According to r²SCAN+rVV10, P4Se5 (P21, #4) has a B_0 of 12 GPa. At the r²SCAN+U+rVV10 level, FeBrCl2 (C2/c, #15) shows a B_0 of 12 GPa. According to r²SCAN, Heusler GaVCo2 has a B_0 of 212 GPa. At the r²SCAN+U level, Li3Ti2V3O10 (P-1) shows a B_0 of 100 GPa. At the r²SCAN+rVV10 level, AgGe3Te4 (Pm, #6) shows a B_0 of 46 GPa. According to r²SCAN+rVV10, ZnRh2La2 (C2/c, #15) has a B_0 of 90 GPa. At the r²SCAN+rVV10 level, Ir2Sc3 (P-3m1, #164) shows a B_0 of 131 GPa. At the r²SCAN level, Zn9Pd2Y3 (Immm, #71) shows a B_0 of 95 GPa. According to r²SCAN, SnCdSbP (I212121, #24) has a B_0 of 51 GPa. At the r²SCAN level, Fe2Ca2N3 (C2/m, #12) shows a B_0 of 114 GPa. At the r²SCAN level, InMg2CuSe4 (Cm, #8) shows a B_0 of 53 GPa. According to r²SCAN, SrAlRuO5 (C2/c) has a B_0 of 129 GPa. According to r²SCAN+rVV10, NdP3O9 (C2221, #20) has a B_0 of 78 GPa. At the r²SCAN+U level, Na2FeAlSi4O12 (C2) shows a B_0 of 129 GPa. According to r²SCAN, HgMg2Te3 (Imm2, #44) has a B_0 of 38 GPa. According to r²SCAN, SnMg2O4 (P-3m1, #164) has a B_0 of 112 GPa. At the r²SCAN+rVV10 level, ordered Mg0.5Zn0.5SnSb2 (I-4, #82) shows a B_0 of 46 GPa. According to r²SCAN+rVV10, NiAuBi2 (P-3m1) has a B_0 of 95 GPa. According to r²SCAN, Bi2MgO6 (P42/mnm) has a B_0 of 142 GPa. According to r²SCAN, GdNi3 (R-3m) has a B_0 of 139 GPa. According to r²SCAN+U, ilmenite SnCdO3 has a B_0 of 152 GPa. In experiments on SnCdO3 (phase not stated), the bulk modulus is 185 GPa. According to r²SCAN, Lu5Si3 (P63/mcm, #193) has a B_0 of 85 GPa. At the r²SCAN+rVV10 level, pyrite-type PdSb2 shows a B_0 of 101 GPa. According to r²SCAN+rVV10, Ca4Ti3O10 (Pbca) has a B_0 of 172 GPa.